Simulation summary

Bi2OF4 in R-3m by r2SCAN+rVV10 → ρ_calc 7.49 g cm⁻³, formation energy with respect to competing phases 130 meV atom⁻¹, energy of cohesion 3.91 eV/atom
FeCoNi2 in Cmcm by r2SCAN → ρ_calc 8.92 g cm⁻³, formation energy with respect to competing phases 41 meV atom⁻¹, energy of cohesion 4.74 eV/atom
ZnLi₂Te₂ (0 1 0) in Fdd2 by r2SCAN+rVV10 → specific surface energy 0.37 J m⁻²
Ag₃PS₄ in Pmn2₁ by Meep, on r2SCAN+rVV10 with the gap of HSE06 → extinction ratio of the wire-grid polariser at a wavelength of 193 nm 37.7 dB, WGP transmission T (λ = 193 nm) 26 %